Computed values

With PBEsol on HSE06 geometries, we obtain for the B(C)-N(C) associate in 4H-carborundum (4H polytype, charge +1, spin 1/2, on the hexagonal site of C and the quasi-cubic site of C, about C1 symmetry, nucleus: Si with 3 C at 1.89 to 1.90 Å and 1 B at 1.92 Å, 1.92 Å from the atom with the most spin) (remark: the isotropic part lacks core polarization) a Fermi-contact hyperfine coupling a for silicon-29 of 12.5 MHz and a ²⁹Si dipolar hyperfine coupling T (A∥ = a_iso + 2T) of 0.30 MHz.
With DD-PBE0 on HSE06 geometries, we obtain for the C(Si)-Ga(Si) associate in α-quartz silicon(IV) oxide (charge 0, spin 1/2, about C1 symmetry, nucleus: Si with 4 O at 1.61 to 1.62 Å, 3.52 Å from the atom with the most spin) (remark: the isotropic part lacks core polarization) a Fermi-contact hyperfine coupling a for silicon-29 of 1.53 MHz and a ²⁹Si dipolar hyperfine coupling T (A∥ = a_iso + 2T) of -0.40 MHz.
With PBEsol on HSE06 geometries, we obtain for the Al(Si)-N(Si) associate in elemental silicon (Si) (charge -1, spin 1/2, about Cs symmetry, nucleus: Si with 4 Si at 2.33 to 2.35 Å, 2.33 Å from the atom with the most spin) (remark: the isotropic part lacks core polarization) a Fermi-contact hyperfine coupling a for silicon-29 of 7.35 MHz and a ²⁹Si dipolar hyperfine coupling T (A∥ = a_iso + 2T) of -1.20 MHz.
With r2SCAN on HSE06 geometries, we obtain for the B(Si)-O(N) associate in beta-trisilicon tetranitride (charge -1, spin 1/2, on the N site with 3 Si at a mean 1.74 Å, about C1 symmetry, nucleus: Si with 4 N at 1.70 to 1.76 Å, 3.1 Å from the atom with the most spin) (remark: this charge is never the stable one; the isotropic part lacks core polarization) a Fermi-contact hyperfine coupling a for silicon-29 of -140 MHz and a ²⁹Si dipolar hyperfine coupling T (A∥ = a_iso + 2T) of -5.71 MHz.